Computed values

| crystal | system | method | remark | result |
|---|---|---|---|---|
| Ge(100)-(2×1) slab with one H per dimer atom, after 0.8 HF molecules per nm² are adsorbed | 1.28 nm² cell | r2SCAN+rVV10 | a rebuilt layer, which a real surface needn't reach | Bader charge state (average net charge) of newly added F attached to 1 Ge -0.73 e; mean bonded F-Ge interatomic distance, added F attached to 1 Ge 1.762 angstrom |
| initially bare tetragonal SrTiO3(001), SrO-ended, after replacing 0.8 O per nm² by S | 1.21 nm² cell | r2SCAN+rVV10 | - | mean q$_{Bader}$(S) for added S bonded to 4 Sr and 1 Ti -1.49 e; mean d(S–Ti) for added S coordinated to 4 Sr and 1 Ti 2.856 angstrom; average S–Sr bond distance of added S atoms bonded to 4 Sr and 1 Ti 2.970 angstrom |
| a rearranged form of bare β-Si3N4(0001), after adsorbing 2.7 HF per nm² | 1.50 nm² cell | r2SCAN+rVV10 | a rebuilt layer, which a real surface needn't reach | Bader charge state (average net charge) of newly added F attached to 1 Si -0.87 e; mean bonded F-Si interatomic distance, added F attached to 1 Si 1.587 angstrom |
| a-TiO$_2$(001) (a = anatase), initially bare, with 10.9 O per nm² each replaced by 2 F | 1.28 nm² cell | r2SCAN+rVV10 | a rebuilt layer, which a real surface needn't reach; the starting surface has a lower form | Bader charge state (average net charge) of newly added F attached to 1 Ti -0.57 e; mean bonded F-Ti interatomic distance, added F attached to 1 Ti 1.741 angstrom |